Calculated properties

Task: estimate the PBEsol result for Fe3CoPt4Ag4 (Pmm2).
Answer: density of states within about 0.4 eV of the Fermi energy 0.901 states/eV per atom, near-E_F spin polarization -65.11 % and maximum spin magnetic moment on a single atom 3.316 μB

Q: What does r2SCAN give for Pt8GeSi7 (Pm, monoclinic)?
A: The density of states within about 0.4 eV of the Fermi energy is 0.233 states/eV per atom.

Q: What does LAK give for KCsNO8Br (I-4m2, tetragonal) (remark: doubtful: the average over energy may be far from the value at the Fermi level itself, and can even change the other way)?
A: The density of states within about 0.4 eV of the Fermi energy is 0.634 states/eV per atom.

Q: What does r2SCAN give for TaNb3C4 (tantalum niobium carbide) (Pmm2, orthorhombic) (+2.4% biaxial strain in the (100) plane)?
A: The density of states within about 0.4 eV of the Fermi energy is 0.221 states/eV per atom.

Task: estimate the r2SCAN result for RuCoNi2Si8 (ruthenium cobalt nickel silicide) (P2/m, monoclinic) (at 2.5 GPa).
Answer: density of states within about 0.4 eV of the Fermi energy 0.251 states/eV per atom

Task: estimate the PBE+D3(BJ) result for MoReSn2S8 (molybdenum rhenium tin sulfide) (P3m1, trigonal) (+1.5% biaxial strain in the (0001) plane).
Answer: density of states within about 0.4 eV of the Fermi energy 0.215 states/eV per atom, E(ε) − E(0) 6.525 meV atom⁻¹ and ⟨σ_∥⟩ (tension positive) 3.494 GPa

Task: estimate the optB88-vdW result for Hf2WMo3N6 (hafnium tungsten molybdenum nitride) (P3m1, trigonal) (-1.5% biaxial strain in the (0001) plane).
Answer: density of states within about 0.4 eV of the Fermi energy 0.347 states/eV per atom

Q: What does PBE give for NaLaVO4 (sodium lanthanum vanadium oxide) (I4mm, tetragonal) (spins alternating (101) planes) (remark: doubtful)?
A: The density of states within about 0.4 eV of the Fermi energy is 0.370 states/eV per atom.

Q: What does r2SCAN give for Hf2ZrTaSe8 (hafnium zirconium tantalum selenide) (P2/m, monoclinic) (-1% uniaxial strain along [010]) (remark: doubtful)?
A: The density of states within about 0.4 eV of the Fermi energy is 0.238 states/eV per atom.

Q: What does LDA give for Co3Ni2Si10 (cobalt nickel silicide) (R-3m, rhombohedral) (-3% biaxial strain in the (11-20) plane)?
A: The density of states within about 0.4 eV of the Fermi energy is 0.203 states/eV per atom, the E(ε) − E(0) is 27.49 meV atom⁻¹ and the ⟨σ_∥⟩ (tension positive) is -12.47 GPa.

Task: estimate the PBE+D2 result for FeCl2 (ferrous chloride) (C2/m, monoclinic) (remark: not the ground state; doubtful).
Answer: density of states within about 0.4 eV of the Fermi energy 0.902 states/eV per atom

Task: estimate the SCAN result for HfTa3Si4 (Pmmn).
Answer: density of states within about 0.4 eV of the Fermi energy 0.398 states/eV per atom

Q: What does r2SCAN give for LuBa2Cu3O6 (lutetium barium copper oxide) (P4/mmm, tetragonal)?
A: The density of states within about 0.4 eV of the Fermi energy is 0.359 states/eV per atom.

Q: What does WC give for Mo4Ti8CN3 (P-3m1, trigonal) (on the lattice of Zr8Mo4CN3)?
A: The density of states within about 0.4 eV of the Fermi energy is 1.210 states/eV per atom.

Q: What does vdW-DF-C09 give for AlP2N3 (C2/m, monoclinic) (remark: doubtful)?
A: The density of states within about 0.4 eV of the Fermi energy is 0.163 states/eV per atom.

Q: What does PW91 give for Cu6MnO8 (copper manganese oxide) (R-3m, rhombohedral)?
A: The density of states within about 0.4 eV of the Fermi energy is 0.506 states/eV per atom, the near-E_F spin polarization is 6.36 % and the maximum spin magnetic moment on a single atom is 2.565 μB.